Calculated properties

With PBE+D3(BJ), we obtain for fluorite-type SiO2 an energy per atom referenced to the P3221 structure of 999.9 meV atom⁻¹.

Calculations on Se in Pm-3m with DFT (r2SCAN) (remark: doubtful: it includes the strain energy of another functional's geometry) yield an energy per atom referenced to the P3221 structure of 252.6 meV atom⁻¹.